| compound | case | functional | remark | result |
|---|---|---|---|---|
| amorphous InGaZnO4 of low density (4.75 g/cm³) | Ga atom (bonded to 4 O; 3.25 Å from the defect) at an O vacancy holding one H (charge +1; as H on metal; the missing O was bonded to 2 In and 1 Ga; nearest metals Ga at 1.8 Å, In at 2.3 Å, In at 2.4 Å, Ga at 3.3 Å and Zn at 3.4 Å) | r2SCAN | such values missed their lab check; a learned potential made the glass; the sign means little, as η is near 1 | ⁷¹Ga quadrupole coupling C_Q (eQV_zz/h) -14.3 MHz; quadrupole asymmetry parameter η 0.95 |
| Ga<sub>2</sub>O<sub>3</sub> with an amorphous structure | Ga atom (bonded to 5 O; 3.86 Å from the defect) at an O vacancy (charge 0; the missing O was bonded to 3 Ga; nearest metals Ga at 1.6 Å, Ga at 1.6 Å, Ga at 1.9 Å, Ga at 3.4 Å and Ga at 3.5 Å) | r2SCAN | such values missed their lab check; a learned potential made the glass | ⁷¹Ga quadrupole coupling C_Q (eQV_zz/h) 25.3 MHz; quadrupole asymmetry parameter η 0.61 |
| amorphous In-Ga-Zn-O (In:Ga:Zn = 2:2:1) | Ga atom (bonded to 4 O; 3.28 Å from the defect) at interstitial H (charge -1; as H on metal; nearest metals Ga at 1.8 Å, Zn at 1.9 Å, In at 2.0 Å, Ga at 3.3 Å and Zn at 3.7 Å) | HSE06 on r2SCAN geometries | such values missed their lab check; a learned potential made the glass; usually not the lowest form at this charge | ⁷¹Ga quadrupole coupling C_Q (eQV_zz/h) -12.1 MHz |
| a-In-Ga-O (cation ratio In:Ga = 1:5) | Ga atom (with a share of the trapped electrons; neighbours O at 1.98, 2.04, 2.04 and 2.05 Å; nearest metal Ga at 2.56 Å; 1.64 Å from the defect) at an O vacancy (charge 0; the missing O was bonded to 3 Ga; nearest metals Ga at 1.5 Å, Ga at 1.6 Å, Ga at 2.3 Å, In at 3.1 Å and Ga at 3.4 Å) | HSE06 on r2SCAN geometries | such values missed their lab check; a learned potential made the glass | ⁷¹Ga quadrupole coupling C_Q (eQV_zz/h) -9.7 MHz; quadrupole asymmetry parameter η 0.44 |
| a-In-Ga-O (cation ratio In:Ga = 1:2) | Ga atom (bonded to 5 O at 1.87 to 1.96 Å), defect-free quenched configuration #2 | r2SCAN with semicore states | such values missed their lab check; a learned potential made the glass | ⁷¹Ga quadrupole coupling C_Q (eQV_zz/h) -12.3 MHz |
| a-Ga-Zn-O (cation ratio Ga:Zn = 2:1) | Ga atom (bonded to 5 O; 3.70 Å from the defect) at interstitial H (charge -1; as H on metal; nearest metals Zn at 1.6 Å, Zn at 1.7 Å, Zn at 2.4 Å, Zn at 2.8 Å and Ga at 3.5 Å) | LAK on r2SCAN geometries | such values missed their lab check; a learned potential made the glass; usually not the lowest form at this charge; includes a lasting rearrangement of the glass | ⁷¹Ga quadrupole coupling C_Q (eQV_zz/h) -13.5 MHz |
| a-Ga-Zn-O (cation ratio Ga:Zn = 1:5) | Ga atom (bonded to 4 O; 3.69 Å from the defect) at an O vacancy holding two H (charge 0; as two H on metals; the missing O was bonded to 2 Ga and 1 Zn; nearest metals Ga at 1.7 Å, Zn at 1.9 Å, Ga at 2.9 Å, Zn at 3.4 Å and Zn at 3.6 Å) | LAK on r2SCAN geometries | such values missed their lab check; a learned potential made the glass; includes a lasting rearrangement of the glass | ⁷¹Ga quadrupole coupling C_Q (eQV_zz/h) 20.6 MHz |
| amorphous In-Ga-Zn-O (In:Ga:Zn = 2:1:1) | Ga atom (bonded to 4 O; 3.19 Å from the defect) at interstitial H (charge -1; as a hydroxyl; nearest metals In at 2.5 Å, Zn at 2.5 Å, In at 2.6 Å, In at 2.6 Å and Zn at 2.7 Å) | LAK on r2SCAN geometries | such values missed their lab check; a learned potential made the glass; metals trap two of the electrons, and in HSE06 such forms are almost never as stable as charge +1; the sign means little, as η is near 1 | ⁷¹Ga quadrupole coupling C_Q (eQV_zz/h) 6.1 MHz |
| amorphous In-Ga-Zn-O (In:Ga:Zn = 1:4:1) | Ga atom (bonded to 4 O at 1.83 to 1.89 Å) (the 2nd highest in coupling of 3 such), defect-free quenched configuration #2 | HSE06 on r2SCAN geometries | such values missed their lab check; a learned potential made the glass | ⁷¹Ga quadrupole coupling C_Q (eQV_zz/h) 13.6 MHz |
| amorphous In-Ga-Zn-O (In:Ga:Zn = 1:3:2) | Ga atom (bonded to 4 O; 3.70 Å from the defect) at an O vacancy (charge 0; the missing O was bonded to 1 In, 1 Ga and 2 Zn; nearest metals Ga at 1.5 Å, Zn at 1.5 Å, Zn at 2.3 Å, In at 2.7 Å and Ga at 3.4 Å) | r2SCAN | such values missed their lab check; a learned potential made the glass | ⁷¹Ga quadrupole coupling C_Q (eQV_zz/h) -9.2 MHz; quadrupole asymmetry parameter η 0.88 |
| amorphous In-Ga-Zn-O (In:Ga:Zn = 3:1:2) | Ga atom (bonded to 4 O at 1.85 to 1.90 Å), defect-free quenched configuration #6 | r2SCAN with semicore states | such values missed their lab check; a learned potential made the glass | ⁷¹Ga quadrupole coupling C_Q (eQV_zz/h) 16.2 MHz |
| a-In-Ga-O (cation ratio In:Ga = 2:1) | Ga atom (bonded to 5 O; 3.67 Å from the defect) at an O vacancy holding one H (charge +1; as H on metal; the missing O was bonded to 3 In and 1 Ga; nearest metals In at 2.1 Å, Ga at 2.1 Å, In at 2.4 Å, In at 2.6 Å and In at 3.3 Å) | LAK on r2SCAN geometries | such values missed their lab check; a learned potential made the glass | ⁷¹Ga quadrupole coupling C_Q (eQV_zz/h) -13.8 MHz |